1. the first intermediate in the aqueous cleavage of the Si-O bond of Si-OH at a corner of the cube Si8O12, whose other corners bear H (a cluster model of SiO2) by H3PO4, 3 further explicit waters, etchant at 1 mol/L, associative path; at this point: adduct: ωB97M-V/SMD//B3LYP-D4 bond order (Wiberg) of the Si–O linkage to the departing fragment 0.70, intrinsic atomic orbital (IAO) charge on the Si center 1.89 e, intrinsic atomic orbital (IAO) charge of the departing oxygen -0.86 e
2. pristine TiC(100), ordered monolayer of the carboxylic acid C7H6O2 (R-COOH → RCOO* + ½ H2, R = phenyl), 4.29 molecules per nm², 2 per cell: BEEF-vdW on rev-vdW-DF2 geometries (remark: not checked against measurements) ΔE<sub>rxn</sub> per molecule (vs uncoated surface + gas, negative if favourable) -1.08 eV, work function Φ of the uncoated substrate 4.65 eV
3. amorphous Ga-Zn oxide (Ga:Zn = 1:1), O atom (neighbours Ga at 1.81 Å (which has 4 O), Ga at 1.81 Å (4 O), Zn at 2.07 Å (4 O); 3.29 Å from the defect) at an O vacancy (charge +2; the missing O was bonded to 2 Ga and 1 Zn; nearest metals Ga at 1.6 Å, Ga at 2.0 Å, Zn at 2.0 Å, Zn at 3.0 Å and Zn at 3.4 Å): HSE06 on r2SCAN geometries (remark: such values missed their lab check; a learned potential made the glass; includes a lasting rearrangement of the glass) C_Q(¹⁷O) -5.23 MHz, η<sub>Q</sub> 0.81
4. aqueous cleavage of the Si-O bond of Si(OH)3-OB(OH)3⁻ (a cluster model of borosilicate glass) by OH⁻ with N(CH3)4⁺, 3 further explicit waters, etchant at 1 mol/L, its parts already together, associative path: LC-ωPBE-D3(BJ)/SMD//B3LYP-D4 (remark: this method missed its lab check) activation free energy at 25 °C (largest rise from the reactants or any earlier minimum) 70.4 kJ/mol, lg(k/s⁻¹) per bond from Eyring theory at 25 °C and c(preassociated etchant) = 1 mol/L 0.5
5. breaking of the Ta-O bond in a cluster model of Ta<sub>2</sub>O<sub>5</sub>, TaO(OH)<sub>2</sub>-OTaO(OH)<sub>2</sub>, on reaction with H<sub>3</sub>PO<sub>4</sub> in the aqueous phase, 6 further explicit waters, etchant at 1 mol/L, a path on which the metal first binds the new group: ωB97M-V/C-PCM//B3LYP-D4 (remark: this method missed its lab check; in ωB97M-V/SMD it lies below a neighboring minimum, so is no barrier from that side; includes the metal's uptake of water; the metal may hold too few waters; forms with a further bridge, which can be much lower, were left out) Gibbs free energy of the second transition state (H transfer) relative to the separated reactants at 25 °C -149.2 kJ/mol, ΔG(separated reactants → H-transfer TS3) at 25 °C -121.6 kJ/mol
6. Si(111), with one OH on each top Si atom, O atom (in Cl2MoO2; bonded to Mo, and to 2 Si of the surface) of reacted MoO2Cl2 (split into Cl2MoO (on O) and O (on Si)), coverage 0.87 per nm²: r2SCAN ΔSCF on r2SCAN+rVV10 geometries (remark: not checked against measurements; an idealized termination; other products may be lower) chemical shift ΔE<sub>b</sub> of the oxygen 1s binding energy relative to oxygen bonded to molybdenum in MoO<sub>2</sub>Cl<sub>2</sub> vapour -2.31 eV, O 1s CLS in the initial-state approximation, relative to O bonded to Mo in isolated MoO<sub>2</sub>Cl<sub>2</sub> molecules -0.98 eV, screening contribution to the O 1s binding energy shift with respect to O bound to Mo in gaseous MoO<sub>2</sub>Cl<sub>2</sub> -1.33 eV
7. Ge–Si bond oxidation in GeH<sub>2</sub>(SiH<sub>3</sub>)-SiH<sub>3</sub> (SiGe cluster model) by aqueous H<sub>2</sub>O<sub>2</sub>, 2 further explicit waters, etchant at 1 mol/L, multistep oxidation: ωB97M-V/SMD//B3LYP-D4 (remark: this method missed its lab check; in ωB97M-V/SMD it lies below a neighboring minimum, so is no barrier from that side) ΔG(separated reactants → TS1) for Si-O formation with 2 H transfers at 25 °C 120.7 kJ/mol
8. hydrolytic Si–N scission mediated by aqueous H<sub>3</sub>PO<sub>4</sub> in a Si(NHSiH<sub>3</sub>)<sub>2</sub>(NH<sub>2</sub>)-NH<sub>2</sub> cluster representing silicon nitride, 3 further explicit waters, etchant at 1 mol/L, associative path: ωB97M-V/SMD//B3LYP-D4 (remark: this method missed its lab check; another of the molecules may react from a side branch more easily; ωB97M-V's Si-N barriers are far below those from measured etch rates) gas-phase electronic contribution to ΔG‡ at 25 °C 122.9 kJ/mol, solvation part of ΔG<sub>act</sub> (continuum model, T = 25 °C) -78.2 kJ/mol, ΔZPE‡ at 25 °C 2.7 kJ/mol, thermal enthalpy part of the Gibbs energy barrier at 25 °C -5.0 kJ/mol, activation entropy term −TΔS‡ at 25 °C 8.5 kJ/mol